Simulation summary

Formula, Method, Remark, d_min(adatom–Al) at the lowest-energy adsorption site [angstrom], "Adsorption height at the most stable site, measured from the clean surface's topmost atom [angstrom]", net Bader charge at the lowest-energy adsorption site [e], Magnitude of the adatom's Hirshfeld magnetic moment (spin only) at the lowest-energy site [μB]
single Mo adatom on Al(111) with 0.25 ML Pb substituted into the top layer, r2SCAN+rVV10, "the adatom is metastable, as it's lower once it enters or rearranges the surface; functionals disagree on its spin; the added element's arrangement is assumed", 2.51, 0.39, -1.62, 1.29